DFT results

RPBE//r2SCAN+rVV10 predicts that the removal of one surface atom as Ru(g) on clean Ru(10-10) surface after uptake of 2.2 I atoms/nm² (cell area 0.92 nm²) (remark: not checked against measurements; an upper bound; its electronic state is in doubt; r2SCAN+rVV10's magnetism here may be an artefact) has a removal energy (at the easiest site found, with any ligands taken from the surface) of 7.06 eV.
LDA on r2SCAN+rVV10 geometries gives a short-circuited ZrB2(0001)/HfO2(001)/ZrB2(0001) capacitor with a polar Pca2_1 film and Zr-terminated electrodes (tFE = 8 cation layers, ZrB2 (AlB2 type) strained to the FE, abrupt interfaces, single domain, P referenced to Fm-3m fluorite) (remark: not checked against measurements) an out-of-plane electric field in the film (negative if it opposes the polarization) of -3.1 MV/cm.
r2SCAN-D4/SMD//B3LYP-D4 gives the reaction in which HO2⁻ in water oxidizes the silicon–silicon bond of the Si model cluster SiH2(SiH3)-SiH3 (multistep oxidation pathway, [etchant] = 1 M, without additional explicit water) (remark: this method missed its lab check; with so few waters the separated reactants lie too high, so the etchant seems too reactive) a Gibbs energy of the reactant complex relative to the separated reactants (25 °C) of 21.4 kJ/mol, a Gibbs energy of the first intermediate relative to the separated reactants (with the bond whole, 25 °C) of -19.9 kJ/mol, a Gibbs energy of the second transition state relative to the separated reactants (Si-O forms and Si-O breaks, 25 °C) of 15.4 kJ/mol, a Gibbs energy of the second intermediate relative to the separated reactants (adduct, 25 °C) of -17.3 kJ/mol, a Gibbs energy of the third transition state relative to the separated reactants (Si-O forms, Si-Si breaks and O-O breaks, 25 °C) of -18.1 kJ/mol and a Gibbs energy of the product complex relative to the separated reactants (25 °C) of -511.4 kJ/mol.
r2SCAN+rVV10 gives the reaction Zr* + 4 F* + 2 CH3COOH(g) → ZrF2(CH3COO)2(g) + 2 HF(g) at the added Zr atom (originally bonded to 6 F) on β-phase ZrF4(100) with a single added ZrF4 unit (cell area 1.54 nm²) (remark: this method missed its lab check on which materials etch) an overall reaction energy per atom removed of 2.21 eV.
RPBE on r2SCAN geometries gives a substitutional Bi impurity at the Ta site (BiTa) in tantalum silicide TaSi2 [P6_222] (remark: not checked against measurements) a solution energy (against bulk Bi and bulk Ta) of 6.41 eV.
rev-vdW-DF2 predicts that a cluster of 2 Ag atoms on the clean rutile TiO2(110) surface (lowest-energy isomer identified, without surface reaction) (remark: the same calculation in r2SCAN+rVV10 missed its lab check; depends on the slab's thickness) has a binding energy per atom against isolated adatoms (positive if bound) of 0.74 eV, an energy to detach one atom as an isolated adatom of 1.47 eV, an energy per atom relative to the bulk metal of 1.21 eV and a binding energy per atom against free atoms (positive if bound) of 1.56 eV.
DFT (r2SCAN) predicts that vacancy-mediated Ir diffusion in molybdenum silicide Mo3Si [Pm-3n] (occupying the Mo lattice site, associated with a missing Mo atom) has a Bader charge of Ir (at the transition state) of -1.20 e, a magnetic moment of Ir (at the transition state) of 0 μB, a relaxation volume (at the transition state) of -3.0 Å³, a shortest Ir-Si distance (at the transition state) of 2.47 Å and a shortest Ir-Mo distance (at the transition state) of 2.58 Å.
r2SCAN+rVV10 predicts that a 6-layer stack of BN in Ab Bc Ca Bc Ca Bc stacking (site order: bottom to top, uppercase = anion) (remark: not checked against measurements) has a mean electrostatic potential at layer 5's atoms minus layer 4's (from the bottom) of 114.4 mV, an electron transfer upward from layer 4 to layer 5 of -3.27 ×10¹² cm⁻², a mean electrostatic potential at layer 6's atoms minus layer 5's (from the bottom) of -139.2 mV and an electron transfer upward from layer 5 to layer 6 of 3.29 ×10¹² cm⁻².
RPBE at r2SCAN's lattice predicts that a complex of a native C interstitial and a native C interstitial (C(i)–C(i)) in C [Fd-3m] (charge -1, C1 symmetry, local vibrational mode: the 2nd highest of 9 found about its light atoms) has a harmonic wavenumber of 1816 cm-1.
LAK on r2SCAN geometries predicts that an O atom (bonded to 1 Ga and 2 Zn; 3.66 Å from the defect) at an O vacancy (charge 0; the missing O was bonded to 1 Ga and 3 Zn; nearest metals Zn at 1.5 Å, Ga at 1.7 Å, Zn at 2.2 Å, Zn at 2.2 Å and Zn at 3.3 Å) in non-crystalline Ga-Zn oxide of metal composition Ga:Zn = 1:2 (remark: such values missed their lab check; a learned potential made the glass) has a quadrupole coupling C_Q of ¹⁷O of 4.51 MHz.
RPBE on r2SCAN+rVV10 geometries gives a short-circuited TaN(111)/Hf0.5Zr0.5O2(001)/TaN(111) capacitor with a polar Pca2_1 film and Ta-terminated electrodes (8 cation layers thick, ordered alloy, rock-salt TaN strained to match the film, abrupt interfaces, single domain, polarization referenced to cubic fluorite, 1/2 extra N per outermost cation at the top interface, polarization pointing toward that interface) (remark: the same calculation in HSE06 missed its lab check; an electrode reconstructed; the film became distorted at an interface) an electron barrier (interface that the polarization points away from) of 0.95 eV, an electron barrier (interface that the polarization points toward) of 0.82 eV, a hole barrier (interface that the polarization points away from) of 3.19 eV and a hole barrier (interface that the polarization points toward) of 3.31 eV.
r2SCAN+rVV10//rev-vdW-DF2 predicts that the reaction cyclo[C(CH2CH3)CH(O)CHCHCH]* → (EtCp)* + O* on Rh(100) (remark: not checked against measurements) has a reaction energy (each species adsorbed separately) of -0.81 eV.